First-principles data

- S adsorbed on Al-terminated NiAl(100), sulfur coverage of 1.5 nm⁻², most stable position: r2SCAN+rVV10 on rescaled rev-vdW-DF2 geometries (remark: the same calculation in rev-vdW-DF2 missed its lab check on pure metals; the clean slab may be magnetic) adsorption energy (S taken from gaseous H2S minus H2, negative if exothermic) -2.41 eV
- one Ar atom on free-standing graphene with a 16-atom hole (four rings, fused as in pyrene) whose 10 rim atoms are replaced by O: rev-vdW-DF2 on r2SCAN+rVV10 geometries (remark: r2SCAN+rVV10 missed its lab check on the few such cases measured) adsorption energy (in its physisorption well, negative if bound) -0.074 eV